[DFT-LDA] TiVO4 in Cmmm (remark: doubtful: it includes the strain energy of another functional's geometry): total energy with respect to the Pmn21 structure = -103.2 meV per atom
[DFT (r2SCAN)] CsCl-type RuSi in Pm-3m, +3% biaxial strain in the (110) plane: average volume per atom = 12.8 A^3/atom
[PET-MAD-S 1.6 (machine-learned potential)] KSn2AsBr2 in P-6m2, #187, under +2.4% shear between [0001] and [11-20] (remark: without LO-TO splitting): highest-frequency Γ mode without LO–TO splitting = 189 cm^-1
[DFT-LDA] Co-Cu-Sn compound CoCuSn2 in P-6m2, #187, -2% uniaxial deformation along [11-20]: average volume per atom = 16.8 A^3/atom